Computed values

When a (0 1 0)-oriented Cs$_2$Cd$_2$SPo$_2$ surface (C2/m) (4.7 Å film) is calculated with HISS, the theoretical energy gap is 2.77 eV. We ran HSE06 hybrid DFT on a (1 0 0)-oriented PbO$_2$ surface (Pnma) (4.1 Å film) (remark: doubtful: this k-mesh is coarse for a metal) and found that its E$_{vac}$ − E$_{CBM}$ is 6.86 eV. We ran SG4 on the point defect Hf$_\text{La}$ in SrLaAgSe$_3$ (C2/m) (1 in 6) and found that its theoretical widest band gap in the vicinity of the Fermi level is 0.776 eV and its theoretical energy of the lowest unoccupied state relative to the highest occupied state is 0.000 eV. We ran MGGAC on Ag$_2$SbS$_3$ (Imm2) (remark: doubtful: the cell's symmetry or starting geometry may have kept it from a lower structure) and found that its DOS within ~0.2 eV of E$_F$ is 0.170 states/eV per atom. We ran r2SCAN meta-GGA on a (1 0 0)-oriented Zr$_3$GeO surface (Cmcm) (5.3 Å film) and found that its E$_{surf}$ is 1.86 J/m². We ran rigid-ion Morse (force field) on Zr3TiSi4O16 (C2) and found that its volume is 9.9 A^3/atom. When the (100) surface of tetragonal CrB (I41/amd) (5.8 Å film) is calculated with r2SCAN meta-GGA (remark: doubtful), the DOS within ~0.2 eV of E$_F$ is 0.578 states/eV per atom, the spin polarization near E$_F$ is 15.12 % and the highest spin magnetic moment among all atomic sites is 2.934 μ_B. When a (11$\bar{2}$0)-oriented Hf$_2$PtNiSi$_2$ surface (R3m) (10.4 Å film) is calculated with HSE06 hybrid DFT, the theoretical energy gap is 0.29 eV. When the point defect Pt$_\text{In}$ in cubic InAs (F$\bar{4}$3m) (1 in 16) is calculated with DFT (PBEsol), the energy of substitution is 1.43 eV. We ran HISS on an isolated sheet of CaPS$_3$ (R$\bar{3}$) (1 layer) and found that its theoretical energy gap is 4.49 eV. When the point defect Fe$_\text{Nb}$ in Ba$_3$Nb$_2$O$_7$ (I4/mmm) (1 in 4) is calculated with DFT (PBEsol), the DOS within ~0.4 eV of E$_F$ is 0.208 states/eV per atom, the spin polarization near E$_F$ is -58.40 %, the total magnetic moment per cell is 3.72 μ_B and the highest spin magnetic moment among all atomic sites is 3.545 μ_B. We ran SevenNet-0 (machine-learned potential) on the point defect O$_\text{i}^{0}$ in La$_3$InO$_3$ (C2/m) (28-atom cell, from the pure elements) and found that its defect formation energy is -4.55 eV. When ordered CdS$_{0.2}$Te$_{0.6}$Se$_{0.2}$ (Pm) is calculated with r²SCAN+SOC (remark: doubtful: it includes the strain energy of another functional's geometry), the E$_{mix}$ (ref. Cd$_5$STe$_4$ and Cd$_5$SSe$_4$, both Cm) is 7.592 meV atom⁻¹. When a (1 0 0)-oriented NaAg$_2$Cl$_3$ surface (I4/mmm) (3.9 Å film) is calculated with r2SCAN meta-GGA, the ionization potential is 6.16 eV. When Y$_7$Ni$_2$TeSe (Imm2) is calculated with r2SCAN meta-GGA, the formation enthalpy is -0.83 eV/atom. We ran r²SCAN+rVV10 on a (1 1 0)-oriented Ra$_2$PbTeO$_6$ surface (Fm$\bar{3}$m) (9.2 Å film) and found that its E$_{surf}$ is 0.96 J/m². When Cr$_2$PdTe$_6$ (P$\bar{3}$1m) is calculated with HSE06 hybrid DFT, the DOS within ~0.2 eV of E$_F$ is 0.318 states/eV per atom, the spin polarization near E$_F$ is 7.08 % and the highest spin magnetic moment among all atomic sites is 3.255 μ_B. We ran DFT (PBEsol) on the (010) surface of Ti2CoNiSi2 (Pmc21) (6.9 Å film) and found that its WF is 3.92 eV. When a (1 1 0)-oriented BaZrWN$_4$ surface (P2$_1$/m) (8.0 Å film) is calculated with mTASK (remark: doubtful: the cells may differ in a second way, such as a distortion that only some of them made, so their differences needn't come from the stated change), the ionization potential is 3.21 eV. When a (1 0 1)-oriented Sc$_3$Pt$_2$In surface (P4/mmm) (12.6 Å film) is calculated with r²SCAN+SOC, the WF is 3.78 eV. We ran DFT (PBEsol) on Ga substituting for B in Mg2Ir5B2As (P4/mbm) (1 in 12) (remark: doubtful) and found that its energy of substitution is 1.65 eV. We ran HSE06+D3(BJ) on the point defect Hg$_\text{Ga}$ (site 2 of 3) in ordered In$_{0.625}$Ga$_{0.375}$Se$_{0.625}$S$_{0.375}$ (P3m1) (11.1% Hg) (remark: doubtful) and found that its total magnetic moment per cell is 1 μ_B. We ran r2SCAN meta-GGA on ordered Cs$_{0.75}$Rb$_{0.25}$BrF (Amm2) and found that its shear modulus (VRH average) is 7.77 GPa, its Hill Young's modulus E$_H$ is 20.69 GPa, its E$_{mix}$ (ref. RbBrF and CsBrF, both I4/mmm) is 5.488 meV atom⁻¹, its VRH Poisson's ratio is 0.332, its longitudinal acoustic velocity (polycrystalline average) is 2.755 km s⁻¹ and its polycrystalline shear wave velocity is 1.383 km s⁻¹. When a (11$\bar{2}$0)-oriented GaAl$_2$B$_2$As$_5$ surface (R3m) (7.5 Å film) is calculated with DFT (PBEsol), the ionization potential is 5.16 eV.